Computed values

SiHOH(ads) → OH(ads) + SiH(ads) on Si-terminated t-WSi2(112); rev-vdW-DF2 (remark: this method missed its lab check); energy barrier for the surface reaction from the adsorbed initial state 0.39 eV
cubic Pt (platinum) (Fm-3m, no. 225), unsupported (111) film with a thickness of 0.23 nm, made, conduction along [1-21] at 300 K, thickness of 1 atomic plane; DFT (PBEsol) (remark: not checked against measurements); width-normalized ballistic conductance 7.39 G₀/nm; area-specific ballistic conductance G_bal/A 2.53 ×10¹⁵ S/m²; conductance per unit cross section relative to bulk in the ballistic limit 1.17; conductivity ratio σ/σ_bulk assuming equal, constant relaxation times 1.75
hexagonal BaTaSe3 (P63/mmc, no. 194), r²SCAN geometry; LAK + Boltzmann transport with a constant mean free path (remark: not checked against measurements; without dispersion, so weakly bound layers or chains may lie too far apart); transverse ordinary magnetoresistance Δρ/ρ_0 (three-axis mean, B × mean free path = 100 T·nm) 0.48 %; transverse ordinary magnetoresistance Δρ/ρ_0 (three-axis mean, B × mean free path = 1000 T·nm) 25 %; orbital Δρ_∥/ρ_0 averaged over three axes at Bℓ = 100 T·nm 0.082 %; orbital Δρ_∥/ρ_0 averaged over three axes at Bℓ = 1000 T·nm 3.9 %
amorphous In-Ga-Zn-O (In:Ga:Zn = 2:1:1), In atom (bonded to 5 O; 3.73 Å from the defect) at an O vacancy (charge 0; the missing O was bonded to 1 In and 2 Ga; nearest metals Ga at 1.6 Å, Ga at 1.6 Å, In at 2.1 Å, Zn at 3.2 Å and In at 3.2 Å); LAK on r²SCAN geometries (remark: such values missed their lab check, which had only other elements; a learned potential made the glass; the sign means little, as η is near 1); ¹¹⁵In quadrupolar coupling constant C_Q -273 MHz
the gas-phase reaction TaF5(CO) → TaF5 + CO; a collision-limit estimate on ωB97M(2)//PBE0-D3(BJ) (remark: not checked against measurements); log10 of an upper bound on the high-pressure rate constant in s⁻¹ at 200 °C 12.7
C2H5(a) → C2H4(a) + H(a) on CoSi2(110)-Co/Si; rev-vdW-DF2 (remark: not checked against measurements); ΔE of reaction with adsorbates at infinite separation -0.11 eV
the gas-phase dissociative ionization e⁻ + WFCl5 → WFCl4 + Cl⁺ + 2 e⁻; ωB97M-V//ωB97X-D3(BJ) (remark: not checked against measurements); thermochemical threshold E_th(0 K) 14.97 eV
bare (100)-oriented silicon surface with asymmetric dimers in a primitive (2×2) pattern, C atom (bonded to 3 H and C; one of 2 alike) of intact adsorbed SiH3(NEt2), adsorbed at an areal density of 0.85/nm²; PBEsol ΔSCF on r²SCAN+rVV10 geometries (remark: its lab check passed, but had no case like this; at best metastable, as a reacted form is lower); C 1s XPS peak position on a binding-energy scale zeroed at the adsorbate-free surface's vacuum level and calibrated with one measured line 290.10 eV
reaction Cu(dmap)* → Cu(CH3N(CH3)CH2CH(CH2)O)* + H* on Al-terminated θ-CuAl2(001), dmap: 1-dimethylamino-2-propoxide; rev-vdW-DF2 (remark: this method puts whole depositions too far uphill); ΔE of reaction with adsorbates at infinite separation 0.19 eV
Co at the Σ7 (321)[-111] symmetric tilt grain boundary in bcc W, most stable site, one solute atom per 0.94 nm²; r2SCAN meta-GGA; nearest W neighbor distance of the Co solute 2.49 Å; Q_Bader(Co solute) -0.39 e; local magnetic moment of the Co solute from Hirshfeld analysis 1.43 Bohr magnetons; Voronoi atomic volume of segregated Co 15.0 Å^3
the gas-phase reaction AuMe(N2) → AuMe + N2; ωB97M-V//PBE0-D3(BJ) (remark: this method missed its lab check); bond dissociation enthalpy, ΔH_298 54.3 kJ mol⁻¹; free energy change ΔG for the reaction at 298 K, 1 bar 14 kJ mol⁻¹; free energy change ΔG for the reaction at 500 K, 1 bar -14 kJ mol⁻¹; free energy change ΔG for the reaction at 700 K, 1 bar -41 kJ mol⁻¹
non-crystalline HfO2 with 6.7 F atoms per square nanometre, reaction Hf* + 4 F* + 3 Hhfac(g) → Hf vacancy + HfF(hfac)3(g) + 3 HF(g) at a top Hf atom (originally bonded to 5 F and 1 O), A = 1.19 nm² per surface cell; rev-vdW-DF2//r²SCAN+rVV10 (remark: r2SCAN+rVV10 missed its lab check on which materials etch; one patch of a glass that a learned potential made; the surface is metastable, as it has a lower form); overall reaction energy, normalized per atom removed 3.15 eV
threefold-coordinated Si with two C and one N neighbours and an unpaired dangling bond, near the nitrided SiO2/4H-SiC(11-20) interface, 0.6 Å into the 4H-SiC from interface 2, total charge +1, reaction: Si-H + H on an anion → bare Si + H2; r2SCAN meta-GGA (remark: one path at one site in one model; the reactants have a lower arrangement; the same calculation in HSE06 missed its lab check); energy of the initial state relative to the neutral dangling bond alone, H2 in the gas and a hole at the valence edge of 4H-SiC -1.32 eV
amorphous In-Ga-Zn-O (In:Ga:Zn = 3:2:1), O atom (bonded to 4 In; 2.77 Å from the defect) at interstitial H (charge +1; as a hydroxyl; nearest metals Ga at 2.4 Å, In at 2.6 Å, In at 2.9 Å, In at 2.9 Å and In at 3.1 Å); r2SCAN meta-GGA (remark: such values missed their lab check; a learned potential made the glass; includes a lasting rearrangement of the glass); C_Q(¹⁷O) -2.21 MHz; quadrupolar asymmetry 0.85
amorphous InGaZnO4 of low density (4.75 g/cm³), O atom (neighbours Ga at 1.81 Å (which has 4 O), In at 2.04 Å (4 O), Zn at 2.40 Å (5 O); 3.43 Å from the defect) at an O vacancy (charge 0; the missing O was bonded to 1 In and 2 Zn; nearest metals In at 2.0 Å, Zn at 2.2 Å, Zn at 2.6 Å, Ga at 3.1 Å and Ga at 3.3 Å); r²SCAN ΔSCF (remark: not checked against measurements; a learned potential made the glass; includes a lasting rearrangement of the glass); O 1s binding energy relative to the average for oxygen in the defect-free film -0.80 eV
the reaction CH3C(C)CH3* → CH3C(C)CH2* + H* on Al-terminated Al3Ti(110); harmonic transition-state theory on RPBE//rev-vdW-DF2; log10 of the forward rate constant in s⁻¹ at 200 °C 1.9; log10 of the forward rate constant in s⁻¹ at 300 °C 3.9; log10 of the forward rate constant in s⁻¹ at 400 °C 5.3; common logarithm of the rate constant of the back reaction in s⁻¹ per site, at 300 °C and unit coverages 8.0